DFT results

[CCSD(T)//ωB97X-D3(BJ)] gaseous GeO, name: germanium monoxide (remark: not checked against measurements): adiabatic ionization energy = 11.06 eV, VEA = 0.10 eV, EA (adiabatic) = 0.19 eV, VDE (anion) = 0.23 eV
[LAK] Au₂InY₂ [P4/mbm], r2SCAN-relaxed structure: Sharvin conductance per unit area through the (001) plane = 0.624 ×10¹⁵ S/m², Sharvin conductance per unit area through the (100) plane = 0.305 ×10¹⁵ S/m², Sharvin conductance per unit area through the (110) plane = 0.296 ×10¹⁵ S/m², Sharvin conductance per unit area through the (101) plane = 0.601 ×10¹⁵ S/m², Sharvin conductance per unit area through the (111) plane = 0.578 ×10¹⁵ S/m²
[HSE06 on r2SCAN geometries] interstitial La in amorphous LaAlO₃, charge state +3, averaged over cells (remark: not checked against measurements; a learned potential made the glass): migration barrier over 10 Å from the lowest-energy site = 4.15 eV
[r2SCAN + Landauer transport] Σ13 (320)[001] symmetric tilt grain boundary in rock-salt HfN (remark: this method missed its lab check on pure metals' clean boundaries; may not be converged): resistance-area product = 1.02 fΩ m², electron reflection coefficient R (mean) = 53.9 %, ballistic Landauer conductance per unit area = 0.5266 ×10¹⁵ S/m²